Formula	Symmetry	Case	Theory	Remark	Result
MnBiS<sub>2</sub>Cl(0 1 0) slab	Pnma, No. 62	film 3.8 angstroms in thickness	LDA	not the ground state	net magnetic moment μ 1.0 μ_B/atom
CuIn<sub>2</sub>AsS<sub>2</sub>	I-4m2, No. 119	P-on-S substitution (P<sub>S</sub>), on 1 of 10 sublattice sites	r²SCAN	-	ΔE<sub>sub</sub> 1.3 eV
Pt<sub>3</sub>Ni<sub>4</sub>Ge<sub>4</sub>	P3m1, No. 156	-	HSE06	-	mean density of states in a window of roughly ±0.4 eV centred on E<sub>F</sub> 0.313 states/eV per atom
Mo2VSe2Te4	P3m1	-	r²SCAN	doubtful: the moment doesn't fit the electron count, so bands are partly filled on this k-mesh	largest local spin magnetic moment μ<sub>spin</sub> 1.267 Bohr magnetons
LaCoGa<sub>6</sub>	P4/mmm, No. 123	neutral antisite La on the Co sublattice (La<sub>Co</sub>), cell size N<sub>atoms</sub> = 32	HSE06	-	mean density of states in a window of roughly ±0.4 eV centred on E<sub>F</sub> 0.326 states/eV per atom
V3Ni	Pm-3n	Pb substituting for V, 1 in 24	HSE06	-	mean density of states in a window of roughly ±0.4 eV centred on E<sub>F</sub> 0.774 states/eV per atom
Hf<sub>3</sub>IrAl<sub>3</sub>Si<sub>2</sub>(10-10) slab	P-62m, No. 189	film 11.3 angstroms in thickness	PET-OMat-S (machine-learned potential)	-	surface energy per unit area 1.6 J/m2
EuRhAl4Si2	P4/mmm	Ru substituting for Rh, 1 in 4	r²SCAN	-	ΔE<sub>sub</sub> 0.8 eV